DFT results

We ran DFT-LDA on GeSi4Sn (#44) and found that its theoretical E_gap is 0.26 eV.

When ordered CsCl0.75Br0.25 (#47) is calculated with RPBE, the theoretical E_gap is 5.04 eV.

We ran r2SCAN meta-GGA on Ba3HfO9Sn2 (#123) and found that its theoretical E_gap is 2.24 eV.

We ran HSE06@PBE on HfO6Sr2Zr (#87) (under biaxial strain of -1% in the (001) plane) and found that its theoretical E_gap is 5.71 eV.